Simulation summary

Within MS1, a neutral Zn vacancy (site 2 of 4) in Cd3Zn4S7 (space group Cm) (28-atom cell, from the pure elements) (remark: doubtful: it includes the strain energy of another functional's geometry) is found to have a formation energy of 4.23 eV.
Within r2SCAN+SOC, a neutral vanadium-on-Al antisite defect (site 2 of 2) in Al3GeV12 (space group Pmmm) (32-atom cell, from the pure elements) is found to have a formation energy of 0.35 eV.
Within DFT (LDA), a neutral vacant Te site in Se6TaTe2W3 (space group P-6m2) (36-atom cell, from the pure elements) (remark: doubtful: it includes the strain energy of another functional's geometry) is found to have a formation energy of 2.62 eV.
Within hybrid DFT (HSE06), a neutral Rh vacancy in MoRhP (space group Pnma) (24-atom cell, from the pure elements) (remark: doubtful: it includes the strain energy of another functional's geometry) is found to have a formation energy of 2.68 eV.
A neutral Ti-on-vanadium antisite defect (site 1 of 2) in Sb2TiV5 (space group P-4m2) (32-atom cell, from the pure elements) was studied in hybrid DFT (HSE06) (remark: doubtful: it includes the strain energy of another functional's geometry), where its formation energy equals 0.07 eV.
A neutral H vacancy in BeAcGeH (space group P3m1) (36-atom cell, from the pure elements) was studied in DFT (r2SCAN), where its formation energy equals 1.03 eV.
Within r2SCAN+rVV10, a neutral Ni-on-Co antisite defect in CoNi3 (space group P-6m2) (36-atom cell, Ni-rich) (remark: doubtful: it includes the strain energy of another functional's geometry) is found to have a formation energy of 0.24 eV.
Within BLYP, a neutral vacant Mg site (8-fold site) in AuMg4Sc5 (space group P4/mmm) (40-atom cell, from the pure elements) (remark: doubtful: it includes the strain energy of another functional's geometry) is found to have a formation energy of 1.52 eV.